{"formula": "SrScS₂Cl", "sg": "C2/m, no. 12", "xc": "PET-MAD-S 1.6 (machine-learned potential)", "remark": "without LO-TO splitting", "ω_max(Γ) [cm-1]": 341}